Calculated properties

1. two-atom system of uncharged Ru and Cs in free space, lowest electronic state found, relative to the separated-atom limit: scalar-relativistic r2SCAN (remark: not checked against measurements) interaction energy (0.8 Å apart) 667.0 eV, interaction energy (0.9 Å apart) 423.9 eV, interaction energy (1 Å apart) 272.2 eV, interaction energy (1.1 Å apart) 173.9 eV, interaction energy (1.2 Å apart) 111.8 eV, interaction energy (1.3 Å apart) 72.18 eV
2. gas-phase dissociation GeMeF → GeMe + F: ωB97M-V//ωB97X-D3(BJ) (remark: not checked against measurements) bond dissociation energy at 0 K 5.45 eV